{"compound": "CoNiCu4", "space_group": "P3m1", "method": "EAM (force field)", "isotropic shear modulus μ (Hill approximation) [GPa]": 58.53, "VRH-averaged elastic modulus E [GPa]": 154.1, "elastic stiffness c11 [GPa]": 246.7, "elastic stiffness c12 [GPa]": 102.1, "elastic stiffness c13 [GPa]": 78.23, "elastic stiffness c33 [GPa]": 248.5}
{"compound": "CrFeCo4", "space_group": "P-1", "method": "r2SCAN", "remark": "doubtful: the cells may be in different spin or electronic states, so their differences needn't come from the stated change", "density of electronic states g(E) within roughly 0.4 eV on either side of the Fermi level [states/eV per atom]": 0.782}